Simulation summary

r²SCAN run on Al₂Ti (Cmmm, no. 65), (Nᵢ + V_Al) complex, vacancy on the 2d Al site, in a hole beside the vacant site, with the a axis shorter than b (remark: not checked against measurements) finished: formation energy relative to the most stable N site in the extreme Al-rich limit, where a native defect has zero formation energy = 1.88 eV, formation energy relative to the most stable N site in the extreme Ti-rich limit, where a native defect has zero formation energy = 1.11 eV, formation energy relative to the most stable N site, at the midpoint of the chemical potential range = 1.49 eV
r²SCAN run on LaSi₂ (I4₁/amd, no. 141), Nᵢ defect (remark: not checked against measurements) finished: formation energy relative to the most stable N site in the extreme La-rich limit, where a native defect has zero formation energy = 0.54 eV
RPBE run on NbSi2 (P6222), interstitial N (remark: not checked against measurements) finished: formation energy relative to the most stable N site in the extreme Nb-rich limit, where a native defect has zero formation energy = 0.09 eV
RPBE run on PtAl2 (Fm-3m), interstitial N, having pushed one Pt off its site (remark: not checked against measurements; a lower pair with a displaced host atom isn't counted) finished: formation energy relative to the most stable N site in the extreme Pt-rich limit, where a native defect has zero formation energy = 0.00 eV, formation energy relative to the most stable N site in the extreme Al-rich limit, where a native defect has zero formation energy = 1.03 eV, formation energy relative to the most stable N site, at the midpoint of the chemical potential range = 0.33 eV
PBEsol run on Pt2Si (I4/mmm), interstitial N (remark: not checked against measurements) finished: formation energy relative to the most stable N site in the extreme Pt-rich limit, where a native defect has zero formation energy = 0.19 eV
PBEsol run on Al5Mo (R-3c), interstitial N next to a vacancy of Al, vacancy on the 18e Al site (remark: not checked against measurements; probably only metastable against splitting into two defects) finished: formation energy relative to the most stable N site in the extreme Al-rich limit, where a native defect has zero formation energy = 1.50 eV, formation energy relative to the most stable N site in the extreme Mo-rich limit, where a native defect has zero formation energy = 0.98 eV, formation energy relative to the most stable N site, at the midpoint of the chemical potential range = 1.24 eV
RPBE run on Al₈Mo₃ (C2/m, no. 12), (Nᵢ + V_Al) complex, Al vacancy at the 4i site, nearest neighbor Mo at 2.55 Å, β = 101° (remark: not checked against measurements) finished: formation energy relative to the most stable N site in the extreme Al-rich limit, where a native defect has zero formation energy = 1.57 eV, formation energy relative to the most stable N site in the extreme Mo-rich limit, where a native defect has zero formation energy = 0.44 eV, formation energy relative to the most stable N site, at the midpoint of the chemical potential range = 0.89 eV
r²SCAN run on OsAl (Pm-3m), interstitial N next to a vacancy of Os (remark: not checked against measurements; a lower pair with a displaced host atom isn't counted) finished: formation energy relative to the most stable N site in the extreme Os-rich limit, where a native defect has zero formation energy = 1.37 eV, formation energy relative to the most stable N site in the extreme Al-rich limit, where a native defect has zero formation energy = 0.41 eV, formation energy relative to the most stable N site, at the midpoint of the chemical potential range = 0.89 eV